GGA-PBEsol run on AgAl₄ (I4/mmm), (101) surface, 8.5 Å thin film finished: WF = 3.99 eV
MACE-MPA-0 (machine-learned potential) run on Cr9CoIr2 (Immm) finished: ΔHf = 0.06 eV per atom
HSE06+D3(BJ) run on BiSbSeTe₂ (R3̄m), two-dimensional crystal, 1-layer-thick film finished: calculated min. direct gap = 1.463 eV, direction-averaged hole mass mh (harmonic mean) = 0.290 m₀
HSE06 hybrid DFT run on CdHgTe₈Zn₆ (Cm), neutral cadmium self-interstitial (Cdᵢ), 32-atom supercell, referenced to the pure elements finished: energy of formation = 0.96 eV
rVV10 run on Mo₃S₂Te₆W (Pm) finished: DOS within ~0.4 eV of EF = 0.373 states/eV per atom
r2SCAN meta-GGA run on Co₂Y₂Zn (P4/mbm), aluminum atom occupying a zinc lattice site (Al_Zn), substituted fraction x = 1/6 (remark: doubtful: the cells may be in different spin or electronic states, so their differences needn't come from the stated change) finished: ΔE_sub = -2.09 eV
HSE12s run on TiNi2Al5 (I4/mmm), (100) surface, 7.8 Å film (remark: doubtful: it includes the strain energy of another functional's geometry) finished: surface energy per unit area = 1.93 J/m2
HISS+SOC run on In2AlPSb2 (I-4m2), (100) surface, 6.6 Å film finished: calculated min. direct gap = 1.260 eV
GGA-PBEsol run on GaInNa₂Se₄ (I4̄) finished: direction-averaged hole mass mh (harmonic mean) = 0.468 m₀, modulus of rigidity (Hill average) = 7.78 GPa, Young's modulus E in the Hill approximation = 21.24 GPa, elastic stiffness constant C11 = 54.97 GPa, elastic stiffness constant C12 = 24.49 GPa
r2SCAN meta-GGA run on Zr2Pd9Al (P4/mmm) finished: lattice constant a = 3.969 Å, unit-cell parameter c = 11.80 Å
GGA-PBEsol run on half-Heusler AsHfRh, yttrium atom occupying a hafnium lattice site (Y_Hf), substituted fraction x = 1/8 finished: calculated largest spacing between adjacent energy levels near the Fermi level = 0.481 eV, calculated energy gap between occupied and unoccupied states = 0.000 eV
SCAN run on Ba4AlInSn2As2 (Pm) (remark: doubtful: it includes the strain energy of another functional's geometry) finished: excess enthalpy over a mechanical mixture of P21/m Ba₂AlSnAs and P21/m Ba₂InSnAs = 2.567 meV/atom
DFT-LDA run on C₃Nb₂Zr₂ (C2/m), (001) surface, 16.0 Å thin film finished: DOS within ~0.2 eV of EF = 0.544 states/eV per atom
DFT-LDA run on ScRh2CoB (P4/mmm) finished: DOS within ~0.4 eV of EF = 0.711 states/eV per atom, spin polarization near the Fermi level = -34.99 %, highest spin moment of any atom = 0.697 Bohr magnetons
OFR2 run on LaNi₄Si₂ (I4/mcm), (101) surface, 12.8 Å thin film finished: WF = 3.53 eV
GGA-PBEsol run on Au₂Cu₃InSn₆ (R3̄) finished: DOS within ~0.4 eV of EF = 0.381 states/eV per atom
DFT-LDA run on AgAlHg₂S₄ (I4̄2m), (100) surface, 5.8 Å thin film finished: ionization potential = 6.32 eV
GGA-PBEsol run on Cu₂NbO₆V (R3) finished: electron band mass = 1.85 m₀
revTPSS run on AlCTi₂ MAX phase finished: DOS within ~0.4 eV of EF = 0.388 states/eV per atom
PET-OMat-S (machine-learned potential) run on CdCuGaS₃ (Cm) finished: modulus of rigidity (Hill average) = 26.20 GPa, Young's modulus E in the Hill approximation = 69.08 GPa, Poisson's ratio (Hill) = 0.318, polycrystalline P-wave velocity = 4.701 km s⁻¹, vt (polycrystal) = 2.426 km s⁻¹, θD^el = 291.9 K
HSE03 run on Ni₃Ti₂ (Cmcm), platinum atom occupying a nickel lattice site (Pt_Ni) (next to 7 Ni and 5 Ti), dopant: Pt, 16.7% finished: DOS within ~0.4 eV of EF = 0.510 states/eV per atom
GGA-PBEsol run on Cu₃Ni₂Y₂ (C2/m) finished: ΔHf = -0.25 eV per atom
PET-OMat-S (machine-learned potential) run on AgS₄Sc₅Se₄ (Imm2) finished: K0 = 62 GPa
vdW-DF3-opt1 run on Ca₂CuLa (P4mm), (110) surface, 10.2 Å thin film (remark: doubtful: it includes the strain energy of another functional's geometry) finished: surface energy per unit area = 0.70 J/m2
r2SCAN meta-GGA run on GaIn₆N₇ (R3̄) finished: lattice constant a = 8.604 Å, unit-cell parameter c = 7.974 Å
HSE06 hybrid DFT run on MnFe2Ni (I4/mmm) finished: magnetic moment = 2.49 μB/atom
GGA-PBEsol run on CaIrTa (P4/nmm), (100) surface, 6.7 Å thin film finished: WF = 3.76 eV
HSE06 hybrid DFT run on As₄BGa₂In (Cm), (010) surface, 9.8 Å thin film finished: electron affinity χ = 4.05 eV
GGA-PBEsol run on BaAuZn2Si (I4mm), Al substituting for Zn, 1 in 10 finished: ΔE_sub = -0.27 eV
r2SCAN meta-GGA run on Ge₃IrLa₂ (P6/mmm), palladium atom occupying an iridium lattice site (Pd_Ir), substituted fraction x = 1/4 finished: DOS within ~0.4 eV of EF = 0.403 states/eV per atom
GGA-PBEsol run on monazite-type calcium sulphate, vanadium atom occupying a sulfur lattice site, substituted fraction x = 1/4 finished: ΔE_sub = -0.37 eV
r2SCAN meta-GGA run on Pt₈Ti (I4/mmm) finished: ΔHf = -0.49 eV per atom